[r2SCAN with half a core hole] amorphous In-Zn oxide (In:Zn = 2:1), O atom (neighbours Zn at 1.90 Å (which has 5 O), In at 2.09 Å (5 O), In at 2.13 Å (6 O), In at 2.25 Å (6 O)), defect-free, quenched sample 6, 1 eV broadening, energy scale calibrated to ZnO's measured peak (remark: not checked against measurements; a learned potential made the glass): oxygen K-edge photoabsorption cross section at peak 1 of 2 = 0.93 Mb, X-ray absorption cross-section σ at the 2nd of 2 O K-edge peaks = 1.17 Mb
[LAK with a full core hole on r2SCAN geometries] low-density amorphous InGaZnO₄ (5.53 g/cm³), O atom (neighbours In at 2.11 Å (which has 6 O), In at 2.16 Å (6 O), In at 2.17 Å (6 O), In at 2.21 Å (6 O)), non-defective cell, melt-quench realization 6, spectrum broadened by 1 eV, photon energies calibrated using the experimental ZnO peak (remark: not checked against measurements; a learned potential made the glass): oxygen K-edge photoabsorption cross section at peak 1 of 2 = 1.02 Mb, X-ray absorption cross-section σ at the 2nd of 2 O K-edge peaks = 0.82 Mb